Calculated properties

With PBEsol, we obtain for Co_Ni (next to 6 Fe and 6 Ni) in trigonal Fe₂Ni₇ (#162) (1-in-21 replacement) a density of states within about 0.4 eV of the Fermi level of 1.126 states/eV per atom, a spin polarisation near the Fermi level of -51.68 %, a net spin moment of the cell of 29.86 μB and a largest spin moment on one atom of 2.604 μB.
Calculations on Cu substituting for Au in LaAuSi (P63/mmc) (25% Cu) with r²SCAN+SOC yield a density of states within about 0.4 eV of the Fermi level of 0.498 states/eV per atom.